Computed values

[DFT (r2SCAN)] amorphous InGaZnO4 of low density (4.75 g/cm³), O atom (neighbours Ga at 1.83 Å (which has 4 O), Zn at 1.90 Å (3 O), In at 2.10 Å (5 O); 2.88 Å from the defect) at an O vacancy (charge +2; the missing O was bonded to 2 Ga and 1 Zn; nearest metals Ga at 2.5 Å, Ga at 2.9 Å, Zn at 3.0 Å, Ga at 3.6 Å and In at 3.8 Å) (remark: such values missed their lab check; a learned potential made the glass): ¹⁷O QCC (C_Q) = 6.11 MHz, electric field gradient asymmetry parameter = 0.52